Simulation summary

| compound | symmetry | case | theory | remark | engineering shear strain at the peak stress [%] |
|---|---|---|---|---|---|
| ZrSi2 | No. 63 | C49 structure, axes c < a < b, in shear on (100) along [001], other stresses relaxed | DFT-r2SCAN | not checked against measurements; in r2SCAN an instability sets in before the peak | 24.5 |